DFT results

* cubic TiNiAuZn (space group F-43m, cubic): DFT-r2SCAN shortest Ni–Zn distance 2.65 angstrom, shortest Ti–Au distance 2.65 angstrom
* orthorhombic CaCo2O4 (space group Cmcm, orthorhombic): r²SCAN+U shortest Co–O distance 1.87 angstrom, shortest Ca–O distance 2.33 angstrom
* SrRu(BO3)2 (space group R-3): DFT-r2SCAN shortest B–O distance 1.37 angstrom, shortest Ru–O distance 2.00 angstrom, shortest Sr–O distance 2.53 angstrom
* hexagonal NbRuAs (space group P-62m, hexagonal): DFT-r2SCAN shortest Ru–As distance 2.44 angstrom, shortest Nb–As distance 2.65 angstrom
* triclinic Ba4Pt3O9 (space group P1, triclinic): DFT-r2SCAN shortest Pt–O distance 1.98 angstrom, shortest Ba–O distance 2.54 angstrom
* Mg4In (space group I4/m): DFT-r2SCAN shortest Mg–In distance 3.14 angstrom
* hexagonal EuPd2Pt3 (space group P6/mmm, hexagonal): DFT-r2SCAN shortest Pt–Pt distance 2.68 angstrom, shortest Pd–Pt distance 2.70 angstrom, shortest Eu–Pd distance 3.09 angstrom
* Y2Co7B3 (space group P6/mmm): DFT-r2SCAN shortest Co–B distance 2.05 angstrom, shortest Co–Co distance 2.42 angstrom, shortest Y–Co distance 2.88 angstrom
* Y5Mg8Cu5 (space group Pmma): DFT-r2SCAN shortest Mg–Cu distance 2.67 angstrom, shortest Y–Cu distance 2.96 angstrom
* hexagonal Zr2Ir3Ga (space group P6_3/mmc, hexagonal): DFT-r2SCAN shortest Ir–Ga distance 2.53 angstrom, shortest Zr–Ir distance 2.87 angstrom
* monoclinic Ca2LaCo4Ga2 (space group C2/m, monoclinic): DFT-r2SCAN shortest Co–Co distance 2.41 angstrom, shortest Co–Ga distance 2.43 angstrom, shortest La–Co distance 2.73 angstrom, shortest Ca–Ga distance 3.02 angstrom
* monoclinic Ba2Pd6BiTe (space group C2/m, monoclinic): r²SCAN+rVV10 shortest Pd–Te distance 2.62 angstrom, shortest Pd–Bi distance 2.67 angstrom, shortest Ba–Pd distance 3.31 angstrom
* tetragonal Ca2Pd3PtAs4 (space group P-4m2, tetragonal): DFT-r2SCAN shortest Pd–As distance 2.43 angstrom, shortest Pt–As distance 2.55 angstrom, shortest Ca–As distance 3.30 angstrom
* Na3Li2IrO6 (space group C2/m): DFT-r2SCAN shortest Ir–O distance 1.90 angstrom, shortest Li–O distance 2.12 angstrom, shortest Na–O distance 2.27 angstrom
* monoclinic C10H8Br2CuI2N2 (space group C2/c, monoclinic): r²SCAN+rVV10 shortest H–C distance 1.08 angstrom, shortest N–C distance 1.33 angstrom, shortest N–Cu distance 1.95 angstrom, shortest C–I distance 2.11 angstrom, shortest Cu–Br distance 2.42 angstrom
* CePdH4 (space group Cmcm): DFT-r2SCAN shortest Pd–H distance 1.73 angstrom, shortest Ce–H distance 2.43 angstrom
* C5H4ClNO2 (space group P21/c): r²SCAN+rVV10 shortest H–O distance 1.00 angstrom, shortest C–H distance 1.08 angstrom, shortest C–N distance 1.29 angstrom, shortest C–O distance 1.35 angstrom, shortest C–C distance 1.36 angstrom, shortest C–Cl distance 1.69 angstrom
* La2Pd4InSi3 (space group P-4m2): DFT-r2SCAN shortest Pd–Si distance 2.42 angstrom, shortest Pd–In distance 2.64 angstrom, shortest La–Pd distance 3.27 angstrom
* triclinic C16H20AuN4NaO4S6 (space group P-1, triclinic): r²SCAN+rVV10 shortest O–H distance 0.97 angstrom, shortest C–H distance 1.08 angstrom, shortest C–N distance 1.35 angstrom, shortest C–C distance 1.38 angstrom, shortest N–S distance 1.62 angstrom, shortest C–S distance 1.75 angstrom
* hexagonal ScZnAl (space group P6_3/mmc, hexagonal): DFT-r2SCAN shortest Zn–Al distance 2.52 angstrom, shortest Sc–Zn distance 2.99 angstrom
* monoclinic BaHfGe2O7 (space group C2, monoclinic): DFT-r2SCAN shortest Ge–O distance 1.73 angstrom, shortest Hf–O distance 2.04 angstrom, shortest Ba–O distance 2.55 angstrom
* rhombohedral Hf4C2Se (space group R-3m, rhombohedral): DFT-r2SCAN shortest Hf–C distance 2.25 angstrom, shortest Hf–Se distance 2.78 angstrom
* cubic Sc2Ir2O7 (space group Fd-3m, cubic): DFT-r2SCAN shortest Ir–O distance 1.98 angstrom, shortest Sc–O distance 2.13 angstrom
* Li3IBr2 (space group Cc): r²SCAN+rVV10 shortest Li–Br distance 2.51 angstrom, shortest Li–I distance 2.72 angstrom